| crystal | symmetry | case | functional | remark | E_f [eV] |
|---|---|---|---|---|---|
| CMoW | P2₁2₁2 | neutral C vacancy (VC) (next to 4 Mo and 2 W), 24-atom cell, from the pure elements | r²SCAN | - | 0.92 |
| Sr2GaAl2Ge | Pmm2 | neutral Ge vacancy, 24-atom cell, from the pure elements | PBEsol | - | 2.50 |
| PtNiSi2 | P4mm | neutral Pt vacancy, 32-atom cell, from the pure elements | WC | doubtful: it includes the strain energy of another functional's geometry | 1.85 |
| L21 InMnNi₂ | - | neutral In-on-Ni antisite (InNi), 32-atom cell, from the pure elements | PET-OMat-S (machine-learned potential) | - | 1.57 |
| Al₂NP | R3m | neutral interstitial H (Hᵢ), 28-atom cell, from the pure elements | PET-OMat-S (machine-learned potential) | - | 0.48 |
| C₈NbSi₄Ta₃ | P3m1 | neutral Ta vacancy (VTa) (site 1 of 3), 48-atom cell, from the pure elements | PBE | - | 4.20 |
| MoReS₈W₂ | Pmm2 | neutral W vacancy (VW) (site 2 of 2), 24-atom cell, from the pure elements | PBE+D3(BJ) | doubtful: the cells may differ in a second way, such as a distortion that only some of them made, so their differences needn't come from the stated change | 5.96 |
| O₈Ti₃Zr | Cmmm | neutral Zr-on-Ti antisite (ZrTi) (site 2 of 2), 24-atom cell, from the pure elements | PBEsol | - | -0.83 |
| Ag₂Al₅ | R-3m | neutral Al vacancy (VAl) (site 1 of 3), 28-atom cell, Al-rich | SCAN | doubtful: it includes the strain energy of another functional's geometry | 0.83 |
| M'-type O₄TaY | - | neutral Ta interstitial (Taᵢ), 24-atom cell, from the pure elements | MACE-MPA-0 (machine-learned potential) | - | 5.37 |
| SnGe3 | P-4m2 | neutral Sn-on-Ge antisite (next to 4 Ge), 32-atom cell, Ge-rich | PET-OMAD-S (machine-learned potential) | - | -0.15 |
| GeO₄Ti | P-42₁m | neutral O vacancy (VO) (next to 2 Ge and 1 Ti), 24-atom cell, from the pure elements | LAK | doubtful: it includes the strain energy of another functional's geometry | 4.96 |
| Br₂CsGeI | Pm | neutral I vacancy (VI), 30-atom cell, from the pure elements | PBE | doubtful: it includes the strain energy of another functional's geometry | 2.01 |
| Al₆NbTi | C2/m | neutral interstitial H (Hᵢ), 24-atom cell, from the pure elements | SevenNet-0 (machine-learned potential) | - | 0.51 |
| Ga₄SSeTe₂ | P3m1 | neutral S vacancy (VS), 32-atom cell, from the pure elements | PET-OMat-S+D3(BJ) (machine-learned potential) | - | 3.17 |
| δ-TiH2 | Fm-3m | neutral N interstitial, 48-atom cell, H-rich | r²SCAN | doubtful: it includes the strain energy of another functional's geometry | 0.32 |